| Formula | Case | Functional | Remark | Transition level above valence band of amorphous InGaZn4O7 (+5/+4) [eV] |
|---|---|---|---|---|
| defect complex of W_Zn and H near the interface of amorphous HfO₂ on amorphous InGaZn₄O₇ | 0.3 Å from interface 1 on the amorphous HfO₂ side | TASK | one site in one model; the glass itself may hold the carrier; the passivant doesn't stay bonded at the defect; includes a wider rearrangement of the stack; the same calculation in HSE06 missed its lab check | 2.14 |